Computed values

Task: estimate the TASK on r2SCAN geometries result for bulk Si (Fd-3m) containing Ti_Si defects at a site fraction of 0.781% (3.9×10²⁰ cm⁻³) (periodic dopants in the neutral charge state, lattice vectors of the r2SCAN-relaxed undoped host, spin-orbit effects omitted) (remark: the same calculation in HSE06 missed its lab check).
Answer: calculated bandgap shift upon doping, measured between the host-like band edges -0.037 eV

Q: What does TASK on r2SCAN+rVV10 geometries give for HfS2 (P-3m1) with Re on 2.08% of the Hf sites (3.1×10²⁰ cm⁻³) (bulk layered crystal, periodic array of neutral dopants, at the undoped r2SCAN+rVV10 lattice, no spin-orbit coupling) (remark: not checked against measurements; other states lie between the host-like edges)?
A: The calculated bandgap shift upon doping, measured between the host-like band edges is -0.045 eV.

Q: What does TASK on r2SCAN geometries give for α-Ga2O3 (R-3c) doped with Sn on 6.25% of the Ga sites (2.6×10²¹ cm⁻³) (periodic dopants in the neutral charge state, lattice vectors of the r2SCAN-relaxed undoped host, spin-orbit effects omitted) (remark: the same calculation in HSE06 missed its lab check)?
A: The calculated bandgap shift upon doping, measured between the host-like band edges is -0.211 eV.

Task: estimate the HSE06 on r2SCAN geometries result for bulk SiGe (F-43m) in which 3.12% of the germanium sites are occupied by beryllium (impurity density 7.3×10²⁰ cm⁻³) (neutral dopants arranged periodically in an ordered alloy, fixed undoped r2SCAN cell, without spin-orbit interaction) (remark: this method missed its lab check).
Answer: calculated bandgap shift upon doping, measured between the host-like band edges -0.133 eV

Task: estimate the HSE06 on r2SCAN+rVV10 geometries result for Os-doped 2H-MoSe2 (P63/mmc) with 4.17% of Mo sites substituted (6.7×10²⁰ cm⁻³) (bulk van der Waals crystal, ordered neutral dopants, lattice fixed at undoped-host r2SCAN+rVV10 values, mm2 (C2v) site, without spin-orbit coupling) (remark: not checked against measurements; another form is close in energy, and other methods may prefer it; other states lie between the host-like edges).
Answer: calculated bandgap shift upon doping, measured between the host-like band edges 0.026 eV and calculated occupied–unoccupied gap of the doped cell on the sampled k-grid 0.890 eV

Q: What does TASK on r2SCAN geometries give for InSb (F-43m) with S on 6.25% of the Sb sites (9.0×10²⁰ cm⁻³) (periodic array of neutral dopants, at the undoped r2SCAN+rVV10 lattice, no spin-orbit coupling) (remark: the same calculation in HSE06 missed its lab check)?
A: The calculated bandgap shift upon doping, measured between the host-like band edges is -0.209 eV.

Task: estimate the LAK on r2SCAN+rVV10 geometries result for Cl-doped 2H-MoS2 (P63/mmc) with 1.56% of S sites substituted (5.8×10²⁰ cm⁻³) (bulk van der Waals crystal, ordered neutral dopants, lattice fixed at undoped-host r2SCAN+rVV10 values, m (Cs) site, without spin-orbit coupling) (remark: not checked against measurements; another form is close in energy, and other methods may prefer it; other states lie between the host-like edges).
Answer: calculated bandgap shift upon doping, measured between the host-like band edges -0.006 eV

Task: estimate the LAK on r2SCAN geometries result for heavily tellurium-doped GaSb (F-43m, 1.1×10²¹ dopant atoms/cm³ on 6.25% of the antimony sites) (regular array of uncharged dopant atoms, r2SCAN+rVV10-optimized cell of the undoped host, spin-orbit effects omitted) (remark: the same calculation in HSE06 missed its lab check).
Answer: calculated bandgap shift upon doping, measured between the host-like band edges -0.037 eV

Q: What does r2SCAN give for bulk AlSb (F-43m) in which 3.12% of the antimony sites are occupied by carbon (impurity density 5.4×10²⁰ cm⁻³) (regular array of uncharged dopant atoms, r2SCAN+rVV10-optimized cell of the undoped host, spin-orbit effects omitted) (remark: the same calculation in HSE06 missed its lab check)?
A: The calculated bandgap shift upon doping, measured between the host-like band edges is -0.054 eV.

Task: estimate the LAK on r2SCAN geometries result for heavily tellurium-doped AlSb (F-43m, 1.1×10²¹ dopant atoms/cm³ on 6.25% of the antimony sites) (regular array of uncharged dopant atoms, r2SCAN+rVV10-optimized cell of the undoped host, spin-orbit effects omitted) (remark: the same calculation in HSE06 missed its lab check).
Answer: calculated bandgap shift upon doping, measured between the host-like band edges 0.024 eV

Task: estimate the r2SCAN result for bulk Ge (Fd-3m) containing Cd_Ge defects at a site fraction of 0.781% (3.4×10²⁰ cm⁻³) (neutral dopants in a periodic supercell, undoped r2SCAN lattice parameters, without SOC, CBM taken at L) (remark: the same calculation in HSE06 missed its lab check; the band edge that is followed isn't the host's outermost in this method).
Answer: calculated bandgap shift upon doping, measured between the host-like band edges -0.160 eV

Q: What does LAK on r2SCAN geometries give for heavily sulfur-doped GaP (F-43m, 1.5×10²¹ dopant atoms/cm³ on 6.25% of the phosphorus sites) (periodic dopants in the neutral charge state, lattice vectors of the r2SCAN-relaxed undoped host, spin-orbit effects omitted) (remark: the same calculation in HSE06 missed its lab check)?
A: The calculated bandgap shift upon doping, measured between the host-like band edges is 0.037 eV.

Task: estimate the HSE06 on r2SCAN geometries result for heavily beryllium-doped AlSb (F-43m, 1.1×10²¹ dopant atoms/cm³ on 6.25% of the aluminum sites) (regular array of uncharged dopant atoms, r2SCAN+rVV10-optimized cell of the undoped host, spin-orbit effects omitted) (remark: this method missed its lab check).
Answer: calculated bandgap shift upon doping, measured between the host-like band edges -0.053 eV